First-principles data

When CH3C(CH)NCH adsorbed on Si-terminated CoSi2(111) is calculated with RPBE//rev-vdW-DF2 (remark: the same calculation in rev-vdW-DF2 missed its lab check), the formation energy (against CH4(g), NH3(g) and H2(g)) is 6.00 eV.
We ran CCSD(T)//ωB97X-D3(BJ) on the gas-phase ion-pair formation e⁻ + Si2H5(NiPr2) → SiH3SiH2N(CH(CH3)2)CHCH3⁺ + CH3⁻ + e⁻ (parent molecule: (diisopropylamino)disilane) (remark: not checked against measurements) and found that its thermochemical threshold energy at 0 K is 8.42 eV.